Computed values

At the r²SCAN+rVV10 level, a neutral vacancy on the K sublattice in K₂₈H₂₆O [Cm] (remark: unsure) shows a total magnetic moment change ΔM upon vacancy formation of 0.00 μ_B. According to r2SCAN, a neutral vacancy on the C sublattice in ScNb₃C₃ [I4₁32] has a total magnetic moment change ΔM upon vacancy formation of 0.00 μ_B.